When an O vacancy near the interface of HfO2 on GaN(0001) (1.5 Å into the amorphous HfO2 from interface 2, the N face, (000-1), of GaN against HfO2, at a site bonded to 3 Hf, Fermi level at the VBM of GaN, against O2 molecules) is calculated with HISS (remark: one site in one model; a nearby site is lower; a lower state of another sort isn't counted; the defect moves or rebonds away from this site; a lower structure may be missing; not checked against measurements), the E_f (q = +2) is 3.15 eV.
When the reaction W-O + NH3 → W-NH2 + H-O of one molecule with one W-O bond in amorphous WO3 network (one representative site, d(W–O) = 1.93 Å, ∠W–O–W = 109°, attacked W bound to 6 O, leaving O to 2 W) is calculated with r2SCAN+rVV10 (remark: a learned potential made the glass; its cells are open ones, with large voids), the zero-point contribution to the precursor-state energy (referenced to the gas-phase molecule and pristine glass) is 0.16 eV.
When gaseous CF2=CH (name: 2,2-difluorovinyl radical) is calculated with binary-encounter-Bethe (BEB) theory on G0W0 levels//ωB97X-D3(BJ) (remark: not checked against measurements), the Maxwell-averaged electron ionisation rate coefficient ⟨σv⟩ at Te = 2 eV is 7.3e-17 m³/s, the Maxwell-averaged electron ionisation rate coefficient ⟨σv⟩ at Te = 3 eV is 6.8e-16 m³/s, the Maxwell-averaged electron ionisation rate coefficient ⟨σv⟩ at Te = 5 eV is 5.1e-15 m³/s and the Maxwell-averaged electron ionisation rate coefficient ⟨σv⟩ at Te = 10 eV is 3.2e-14 m³/s.
When one impact of a neutral 25 eV Cl atom on single-layer MoS2 (0° off-normal, 0 K slab, initial line of flight 1.44 and 1.89 Å from two S atoms of the top layer, depth z positive into the slab from the outermost host atom) is calculated with r2SCAN molecular dynamics (remark: one trajectory, not a mean), the projectile depth at 29.9 fs is -0.29 Å, the projectile depth at 39.3 fs is 0.29 Å, the projectile depth at 182.4 fs is 0.59 Å, the projectile depth at 322 fs is -1.24 Å, the projectile depth at 489.9 fs is -3.05 Å and the projectile depth at 700.2 fs is -1.59 Å.
We ran HSE06 hybrid DFT on Ir on Hf's site in monoclinic HfO2 in P21/c (charge +2, spin 3/2, about C1 symmetry, nucleus: O with 1 Ir at 1.93 Å and 2 Hf at 2.13 Å, 1.93 Å from the atom with the most spin) (remark: the ground state is unsure) and found that its smallest-magnitude principal value of the ¹⁷O hyperfine tensor is -0.74 MHz, its principal component of A(¹⁷O) with the second-largest magnitude is 4.02 MHz, its ¹⁷O A-tensor eigenvalue of largest magnitude is -17.6 MHz and its core correction A1c to the ¹⁷O Fermi-contact hyperfine coupling is 5.61 MHz.
When polar orthorhombic (Pca21) HfO2 with Lu on 6.25% of the cation sites and compensating vacancies on 1.56% of the O sites (+2% biaxially strained (111) film, disorder represented by a single Hf30Lu2O63 SQS, concerted polarization flip along the tetragonal pathway) is calculated with DFT (PBEsol) (remark: the same calculation in r2SCAN+rVV10 missed its lab check; real films switch at far lower fields), the theoretical intrinsic coercivity from the steepest slope of the polarization-reversal path, forward is 10.0 MV/cm and the Ec (intrinsic, max. path slope, backward) is 11.0 MV/cm.
When Pt on Ge's site in rutile GeO2 in P42/mnm (charge +1, spin 1/2, about D2h symmetry) is calculated with HSE06 hybrid DFT, the net spin magnetization summed over all Ge sites is -0.01 electrons, the net spin magnetization summed over all O sites is 0.58 electrons and the net spin magnetization summed over all Pt sites is 0.43 electrons.
When an O atom (bonded to 1 Ga and 2 Zn; 3.78 Å from the defect) at interstitial H (charge -1; as a hydroxyl; nearest metals Zn at 2.6 Å, Zn at 2.7 Å, In at 3.0 Å, Ga at 3.5 Å and In at 3.8 Å) in InGaZnO4 (amorphous, low density, 4.75 g/cm³) is calculated with r2SCAN meta-GGA (remark: not checked against measurements; a learned potential made the glass; the structure isn't a minimum in HSE06; metals trap two of the electrons, and in HSE06 such forms are almost never as stable as charge +1; includes a lasting rearrangement of the glass; without the cell's charged background, about 0.2 eV higher per unit of positive charge; with the core hole its sign may differ), the initial-state O 1s core-level binding energy shift relative to the O average in the defect-free film is -0.12 eV and the O 1s binding energy shift without final-state effects, relative to the same atom in the absence of the defect is 0.02 eV.
We ran G0W0 from r2SCAN + r2SCAN relaxation energies on Ti on Zn's site in zinc-blende ZnS in F-43m (remark: less sure for a partly filled d or f shell; the host's gap may be too narrow; not converged with the cell's size; not checked against measurements) and found that its transition level ε(2+/1+) measured from the VBM is 1.22 eV.
We ran r2SCAN+rVV10 on Al-site Co in GaAlSb2 in P-4m2 (ordered alloy) and found that its number of unpaired electrons in the 0 charge state is 2, its number of unpaired electrons in the -1 charge state is 3, its μ_Co in the PAW sphere at defect charge state q = 0 is 1.96 μ_B and its μ_Co in the PAW sphere at defect charge state q = -1 is 2.11 μ_B.
When the vapor-phase conversion of TaH3(CH3O)2 and BH3 into TaH4(CH3O) and BH2OCH3 by exchange of ligands is calculated with ωB97X-D3(BJ), the distance between the newly bonded Ta and H atoms in the first product is 1.75 Å, the Mayer bond order (MBO) of the newly formed Ta–H bond in the first product is 0.97, the first product's Hirshfeld charge on tantalum is 0.60 e, the new B–O bond length in the second product is 1.34 Å, the B–O Mayer bond order in the second product (new bond) is 1.38 and the Hirshfeld charge at the B center of the second product is 0.19 e.
We ran HSE06 on r2SCAN+rVV10 geometries on orthorhombic Pca2_1 Hf0.5Zr0.5O2 with La and Gd on 6.25% and 6.25% of the cation sites and compensating V_O on 3.12% of the O sites (0 GPa, one Hf14Zr14La2Gd2O62 quasirandom supercell, spatially uniform +P to −P switching, tetragonal pathway) (remark: not checked against measurements; the tetragonal structure is distorted; the reversed state isn't stable) and found that its activation energy to reach the tetragonal phase is 22.8 meV per formula unit.